Simulation summary

According to r2SCAN, Ti4PSe5 in C2/m, no. 12 has a Drude plasma energy ħΩ_p of 2.31 eV, a Fermi velocity vF (rms) of 3.02 ×10⁵ m/s, a figure of merit ρ0λ of 29.9 ×10⁻¹⁶ Ω m², a min. plasma freq. of 1.35 eV, a largest principal value of ωp of 2.96 eV and a product of resistivity and electron mean free path along the most favourable axis of 18.9 ×10⁻¹⁶ Ω m².

According to r2SCAN, AcPtGeO6 in P312, no. 149 has a Drude plasma energy ħΩ_p of 0.54 eV, a Fermi velocity vF (rms) of 0.91 ×10⁵ m/s, a figure of merit ρ0λ of 165 ×10⁻¹⁶ Ω m² and a transport spin polarisation of -100 %.